DFT results

## bare TiN(100) slab, reaction MoO2Cl2 → MoO2Cl2* (between the inhibitors) at a full inhibitor layer of p-toluidine (bound by toluidine → C7H8N* + ½ H2; 5.6 per nm²), less one molecule per cell,, supercell area of 1.78 nm²
optB88-vdW//r2SCAN+rVV10 results
remark: not checked against measurements; the top may be a constrained point on the way into the layer
transition-state energy (relative to the separated reactants): 0.91 eV
activation barrier (from the adsorbed state): 1.57 eV

## bare Ru(0001), reaction Ru(tmm)(CO)3 → Ru(tmm)(CO)2* + CO* (Ru(tmm)(CO)3 = tricarbonyl(trimethylenemethane)ruthenium) at a full inhibitor layer of (3-aminopropyl)triethoxysilane (bound by APTES → SiC9H22NO3* + ½ H2; 1.3 per nm²), less one molecule per cell,, 1.57 nm² cell
r2SCAN+rVV10 results
remark: not checked against measurements; from a constrained structure, not a true saddle
transition-state energy (relative to the separated reactants): -4.05 eV
shift of the transition-state energy by the inhibitor (inhibited less uninhibited surface, each at its best site): -0.11 eV

## clean W(110), reaction MoCl5 → MoCl4* + Cl* at a full inhibitor layer of 1,2-ethanedithiol (bound by ethanedithiol → C2H5S2* + ½ H2; 3.4 per nm²), less one molecule per cell,, supercell area of 1.48 nm²
r2SCAN+rVV10 results
remark: not checked against measurements; an unconfirmed saddle; other bonds change too; the inhibitors move aside, over an unknown barrier
transition-state energy (relative to the separated reactants): -5.54 eV
activation barrier (from the adsorbed state): 0.17 eV
shift of the transition-state energy by the inhibitor (inhibited less uninhibited surface, each at its best site): 1.22 eV

## methyl-functionalized amorphous SiO2 (model of SiOCH) with 2.8 Si-CH3/nm² and 1.4 OH/nm², reaction O-[C3H9Si]* + Al(iBu)3 → O-Al(iBu)2* + [C3H9Si]iBu (Al(iBu)3 = triisobutylaluminium) at a full inhibitor layer of (dimethylamino)trimethylsilane (bound by SiMe3(NMe2) + H* → SiC3H9* + C2H7N; 0.7 per nm²), supercell area of 1.45 nm²
HSE06-D3(BJ)//r2SCAN+rVV10 results
remark: not checked against measurements; one patch of a glass that a learned potential made; the slab may have a lower form
transition-state energy (relative to the separated reactants): 0.98 eV
activation barrier (from the adsorbed state): 1.96 eV
reaction energy (from the separated reactants to the adsorbed products): -1.32 eV
reaction energy (from the separated reactants to the separated products): -0.72 eV

## a-HfO2 (6.7 OH/nm²), reaction O-H* + HfCl4 → O-HfCl3* + HCl at a full inhibitor layer of methanethiol (bound by MeSH + OH* → CH3S* + H2O; 3.3 per nm²), less one molecule per cell,, supercell area of 1.19 nm²
rev-vdW-DF2//r2SCAN+rVV10 results
remark: not checked against measurements; from a constrained structure, not a true saddle; one patch of a glass that a learned potential made
transition-state energy (relative to the separated reactants): -0.34 eV
shift of the transition-state energy by the inhibitor (inhibited less uninhibited surface, each at its best site): 0.97 eV

## clean Pt(111), reaction MoO2Cl2 → MoO2Cl* + Cl* at a full inhibitor layer of butylphosphonic acid (bound by BuPO3H2 → PC4H10O3* + ½ H2; 4.8 per nm²), supercell area of 1.67 nm²
r2SCAN+rVV10 results
remark: not checked against measurements; from a constrained structure, not a true saddle; the top may be a constrained point on the way into the layer
transition-state energy (relative to the separated reactants): 0.51 eV
shift of the transition-state energy by the inhibitor (inhibited less uninhibited surface, each at its best site): 2.11 eV

## bare Cu(111), reaction [C4H10O3P]* + HfI4 → I* + [C4H10O3P]HfI3* at a full inhibitor layer of butylphosphonic acid (bound by BuPO3H2 → PC4H10O3* + ½ H2; 5.4 per nm²), less one molecule per cell,, 1.48 nm² cell
optB88-vdW//r2SCAN+rVV10 results
remark: not checked against measurements; a lower path may exist; the reference layer relaxed to a lower form; the top may be a constrained point on the way into the layer
transition-state energy (relative to the separated reactants): 1.77 eV